Simulation summary

gaseous CoFCl(tmeda), name: chlorofluoro(tetramethylethylenediamine)cobalt by G0W0@ωB97X-D3(BJ)//ωB97X-D3(BJ) (remark: not checked against measurements) -> binding energy of occupied level 43 (counted from the highest, with levels of like energy grouped) 23.6 eV, binding energy of occupied level 44 (counted from the highest, with levels of like energy grouped) 23.6 eV, binding energy of occupied level 45 (counted from the highest, with levels of like energy grouped) 25.1 eV, binding energy of occupied level 46 (counted from the highest, with levels of like energy grouped) 29.6 eV, binding energy of occupied level 47 (counted from the highest, with levels of like energy grouped) 29.9 eV, binding energy of occupied level 48 (counted from the highest, with levels of like energy grouped) 32.9 eV
gaseous Cu(dmap)2, name: bis(1-dimethylamino-2-propoxo)copper by G0W0@ωB97X-D3(BJ)//ωB97X-D3(BJ) (remark: not checked against measurements) -> binding energy of occupied level 43 (counted from the highest, with levels of like energy grouped) 16.4 eV, binding energy of occupied level 44 (counted from the highest, with levels of like energy grouped) 16.6 eV, binding energy of occupied level 45 (counted from the highest, with levels of like energy grouped) 16.7 eV, binding energy of occupied level 46 (counted from the highest, with levels of like energy grouped) 18.4 eV, binding energy of occupied level 47 (counted from the highest, with levels of like energy grouped) 18.5 eV, binding energy of occupied level 48 (counted from the highest, with levels of like energy grouped) 20.1 eV